Computed values

According to RPBE, neutral interstitial Ga (Ga_i) in Ga3AsSb2 (P3m1, #156) (24-atom supercell) has a density of electronic states g(E) within roughly 0.4 eV on either side of the Fermi level of 0.128 states/eV per atom.
According to HSE06, a neutral Sc interstitial in InScO3 (P63/mmc) (30-atom cell) has a calculated largest gap near E_F of 1.816 eV and a calculated HOMO-LUMO gap of 0.000 eV.